Crystal	Case	Theory	Remark	Result
gas-phase reaction W(CO)5(NCMe) → W(CO)5 + MeCN	NCMe: acetonitrile	a collision-limit estimate on CCSD(T)//PBE0-D3(BJ)	not checked against measurements	upper-bound log10 k(p→∞) at 200 °C, with k in s⁻¹ 1.8; upper-bound log10 k(p→∞) at 300 °C, with k in s⁻¹ 4.6; upper-bound log10 k(p→∞) at 400 °C, with k in s⁻¹ 6.6
gas-phase reaction [ZnMe(SH)]2 → 2 ZnMe(SH)	-	a collision-limit estimate on ωB97M-V//PBE0-D3(BJ)	not checked against measurements; at the collision or kT/h limit	upper-bound log10 k(p→∞) at 400 °C, with k in s⁻¹ 13.1